{"compound": "initially bare α-quartz SiO2(0001), closed by siloxane bridges, then modified (added HCl: 7.0 per nm²)", "system": "recoil ejection of HCl from the surface, kick along the outward normal to the group HCl as a whole, which has no covalent bonds to the surface and whose Cl is outermost, 1.44 nm² cell at 0 K, one trajectory after a recoil of 0.1972 eV, the departing fragment being the kicked atoms with any ligands that hung on them, less any that have broken away", "method": "r2SCAN molecular dynamics", "remark": "may be off, as the trajectory didn't conserve energy well", "vertical rise of the escaping fragment at 49.3 fs [Å]": 0.50, "vertical rise of the escaping fragment at 100.3 fs [Å]": 1.00, "vertical rise of the escaping fragment at 157.3 fs [Å]": 1.50, "vertical rise of the escaping fragment at 226.3 fs [Å]": 2.01, "vertical rise of the escaping fragment at 314.8 fs [Å]": 2.50, "vertical rise of the escaping fragment at 403.3 fs [Å]": 3.01}